Computed values

Task: estimate the DFT-r2SCAN result for Al2BeSiO6 (No. 62) (temperature: 600).
Answer: c-axis lattice thermal conductivity at 600 K from the Boltzmann transport equation with r2SCAN 7.50 W/(m K)

Q: What does DFT-r2SCAN give for SnSr2 (No. 62) (temperature: 600)?
A: The c-axis lattice thermal conductivity at 600 K from the Boltzmann transport equation with r2SCAN is 0.60 W/(m K).

Task: estimate the DFT-r2SCAN result for YAG (YAG) (No. 230) (temperature: 600).
Answer: c-axis lattice thermal conductivity at 600 K from the Boltzmann transport equation with r2SCAN 5.05 W/(m K)

Task: estimate the DFT-r2SCAN result for alpha-quartz silica (No. 152) (temperature: 600).
Answer: c-axis lattice thermal conductivity at 600 K from the Boltzmann transport equation with r2SCAN 4.53 W/(m K)

Q: What does DFT-r2SCAN give for Al2SiO5 (No. 141) (temperature: 600)?
A: The c-axis lattice thermal conductivity at 600 K from the Boltzmann transport equation with r2SCAN is 4.70 W/(m K).